First-principles data

tetragonal scheelite VBiO$_{4}$, (101) face, 9.3 Å thick film; r²SCAN; valence band maximum below the vacuum level: 6.4 eV
Al$_{4}$CoRh$_{5}$, (110)-oriented slab, approximately 8 Å thick; r²SCAN; vacuum work function: 4.8 eV